4H-SiC [P63mc], Al on Si's site next to interstitial C, 4H polytype, charge +1, Cs symmetry, local vibrational mode: the only one, mainly a stretch of C-C by DFT (r2SCAN) => harmonic isotopic shift Δν relative to ¹²C on ¹³C labeling of the defect's C atom -35.7 cm-1, ¹²C→¹³C isotope shift of the harmonic frequency for one C atom 1.25 Å from the defect's C -35.1 cm-1
diamond cubic elemental silicon, Te_Si–N_i, charge +1, Cs symmetry, local vibrational mode: the 3rd highest of 3, mostly of atoms other than the defect's N by DFT (r2SCAN) => change in harmonic vibrational frequency on ¹⁵N labelling of the ¹⁴N atom of the defect -1.1 cm-1, harmonic frequency shift on substituting ³⁰Si for ²⁸Si at a neighboring site 1.76 Å from the defect N atom -9.6 cm-1
beta-trisilicon tetranitride [P63/m, No. 176], Mg_Si–Mg_Si, charge -2, C1 symmetry, local vibrational mode: the highest of 2 found about its light atoms, mostly of atoms other than the defect's Mg by DFT (r2SCAN) (remark: the defect has a further local mode, which wasn't calculated; further local modes may be missing) => harmonic wavenumber shift Δν for ¹⁵N-for-¹⁴N substitution at one nitrogen atom 1.92 Å from the defect's magnesium -24.5 cm-1
alpha-quartz SiO2 [P3221], P on Si's site next to a vacancy of Si, charge -3, C1 symmetry, local vibrational mode: the highest of 2 found about its light atoms, mainly a stretch of O-P by DFT (r2SCAN) (remark: its lab check passed, but had no case like this; further local modes may be missing) => harmonic wavenumber shift Δν for ¹⁸O-for-¹⁶O substitution at one oxygen atom 1.45 Å from the defect's phosphorus -38.7 cm-1
monoclinic hafnium dioxide, C_O–Ca_Hf, charge -1, at a 3-fold site of O, C1 symmetry, local vibrational mode: the only one by DFT (r2SCAN) (remark: its lab check passed, but had no case like this) => harmonic isotopic shift Δν relative to ¹²C on ¹³C labeling of the defect's C atom -25.0 cm-1, harmonic wavenumber shift Δν for ¹⁸O-for-¹⁶O substitution at one oxygen atom 1.48 Å from the defect's carbon -9.4 cm-1
InGaZnO4 (indium gallium zinc oxide) [P2/m, No. 10], Mg_Zn–Si_Ga, Ga and Zn ordered in rows, charge +1, C1 symmetry, local vibrational mode: the 4th highest of 4 by DFT (r2SCAN) (remark: its lab check passed, but had no case like this) => harmonic vibrational frequency shift on substituting ³⁰Si for the defect's ²⁸Si -6.5 cm-1
beta-gallia [C2/m, No. 12], Be_Ga–H_i, charge 0, at a 4-fold site of Ga, Cs symmetry, local vibrational mode: the 2nd highest of 3, a bend or wag of H across its bond to O by DFT (r2SCAN) => harmonic wavenumber shift Δν for ¹⁸O-for-¹⁶O substitution at one oxygen atom 0.97 Å from the defect's hydrogen -1.5 cm-1
wurtzite GaN [P63mc], B on Ga's site next to interstitial H, charge +1, Cs symmetry, local vibrational mode: the 12th highest of 13, in a phonon gap by DFT (r2SCAN) (remark: its lab check passed, but had no case like this) => harmonic vibrational frequency shift on substituting ¹⁰B for the defect's ¹¹B 3.7 cm-1
C (carbon) [Fd-3m, No. 227], H_i–H_i, charge 0, C3v symmetry, local vibrational mode: the 2nd highest of 3, shared by the defect's H and H by DFT (r2SCAN) => change in harmonic vibrational wavenumber upon substituting deuterium for both hydrogen atoms in the defect -988.5 cm-1, harmonic frequency ratio r = ω(H,H)/ω(D,D) for the doubly deuterated defect 1.369, change in harmonic vibrational frequency when carbon-13 replaces one carbon-12 atom 1.01 Å from the defect's hydrogen -7.3 cm-1
alpha-Al2O3 [R-3c], interstitial H next to interstitial H, charge +2, C1 symmetry, local vibrational mode: the 2nd highest of 6, mainly a stretch of O-H by DFT (r2SCAN) (remark: rough, as the stretch pulls hard on its neighbours) => change in harmonic vibrational wavenumber upon substituting deuterium for both hydrogen atoms in the defect -872.8 cm-1, harmonic frequency ratio r = ω(H,H)/ω(D,D) for the doubly deuterated defect 1.372, harmonic wavenumber shift Δν for ¹⁸O-for-¹⁶O substitution at one oxygen atom 0.99 Å from the defect's hydrogen -10.4 cm-1
hafnon (hafnium orthosilicate), Y_Hf–H_i, charge 0, C1 symmetry, local vibrational mode: the highest of 4, mainly a stretch of O-H by DFT (r2SCAN) (remark: rough, as the stretch pulls hard on its neighbours) => deuterium isotopic shift Δν in the harmonic approximation (D substituted for the defect H) -889.3 cm-1, harmonic H/D frequency ratio with the defect's H replaced by D 1.373, harmonic wavenumber shift Δν for ¹⁸O-for-¹⁶O substitution at one oxygen atom 0.99 Å from the defect's hydrogen -10.6 cm-1
monoclinic ZrO2 [P21/c], vacancy of O next to interstitial H, charge 0, at a 3-fold site of O, C1 symmetry, local vibrational mode: the highest of 2 by DFT (r2SCAN) (remark: the H fills the vacancy) => deuterium isotopic shift Δν in the harmonic approximation (D substituted for the defect H) -398.1 cm-1, harmonic H/D frequency ratio with the defect's H replaced by D 1.403